Computed values

With GGA-PBE, we obtain for Lu₂AsPO₈ in No. 119 (-0.8% biaxial strain in the (100) plane) a theoretical direct gap E_g,dir of 4.349 eV. Calculations on PbCa₂F₆ in No. 164 with RPBE yield a theoretical direct gap E_g,dir of 5.151 eV. With PBEsol+D3(BJ), we obtain for CuAuRb₆O₂ in No. 187 (+3.6% biaxial strain in the (0001) plane) a theoretical direct gap E_g,dir of 0.959 eV. Calculations on ordered Si₀.₅Ge₀.₅O₂ in No. 65 with HSEsol yield a theoretical direct gap E_g,dir of 5.068 eV.